rev-vdW-DF2 gives TaH3Cp adsorbed on Si-terminated TaSi2(10-12) (remark: this method missed its lab check; the surface itself rearranges) a formation energy w.r.t. Ta(s) + CH₄(g) + H₂(g) of 3.20 eV.
optB88-vdW//rev-vdW-DF2 gives SiBrCl2 adsorbed on Sc/Si-terminated ScSi(010) (axes c < a < b) (remark: the same calculation in rev-vdW-DF2 missed its lab check; the program warned about an electronic state; some starts fell apart, so it may be short-lived) an energy of formation from HCl(g), SiH₄(g), HBr(g) and H₂(g) of -5.04 eV.